Computed values

We ran HSE on the (001) facet of CdSbS2Cl [Pnma, No. 62] (19.2 Å film) and found that its theoretical smallest direct gap is 1.656 eV.

We ran HSE on a (110) film of AgCl (about 10 Å thick) and found that its theoretical band gap is 2.39 eV.

We ran r²SCAN on TiBr3Cl [C2, No. 5] (remark: doubtful: it includes the strain energy of another functional's geometry) and found that its energy of mixing from TiCl4 and TiBr4 in the C2/c structure is 2.313 meV/atom.

We ran rev-vdW-DF2 on a sheet of MoSeTe [P63mc] (2 layers) (remark: doubtful) and found that its ionization potential is 4.37 eV.

We ran HSE on a nanosheet of In2SeS [R3m, No. 160] (2 layers) and found that its ionization potential is 6.21 eV.

When a neutral Al vacancy in ScIn2Al3N6 [P31m] (36-atom cell, from the pure elements) is calculated with PET-OMat-S (machine-learned potential), the formation energy is 8.53 eV.

We ran optB88-vdW on a nanosheet of Mo2S3Se [P2_1/m, No. 11] (2 layers) (remark: doubtful) and found that its electron effective mass is 0.62 m_e.

When NbHf5C2N4 [P-3m1, No. 164] is calculated with GGA-PBE, the density of states within about 0.4 eV of the Fermi level is 0.298 states/eV per atom.

When Te substituting for As (site 1 of 4) in In5PAs4 [Cm] (1 in 12) is calculated with MACE-MPA-0 (machine-learned potential), the substitution energy is 0.22 eV.

We ran GGA-PBE on the (110) facet of CsCl-type RuSi (8.3 Å film) and found that its work function is 4.89 eV.

When chromium substituting for tin in SnRuBa2O6 [P4/mmm, No. 123] (1 in 4) is calculated with GGA-PBEsol (remark: doubtful), the net spin moment of the cell is 3.717 μB.

We ran PET-OMAD-S (machine-learned potential) on PtIr3 [Pm-3m, No. 221] and found that its volume is 14.3 Å³/atom.

When a nanosheet of GaIn3Se4 [Cm, No. 8] (1 layer) is calculated with MACE-MPA-0+D3(BJ) (machine-learned potential), the cleavage energy is 0.27 J/m2.

We ran GGA-PBEsol on the (11-20) surface of LiRh [P-6m2] (6.6 Å film) (remark: doubtful) and found that its density of states within about 0.2 eV of the Fermi level is 1.135 states/eV per atom.

We ran GGA-PBEsol on the (10-10) surface of InAlO3 [P63/mmc] (8.5 Å film) and found that its electron affinity is 4.40 eV.

We ran GGA-PBEsol on TiZrHf2O8 [I-4, No. 82] (remark: doubtful) and found that its mean distance from Zr to its 4 nearest neighbours is 2.051 Å.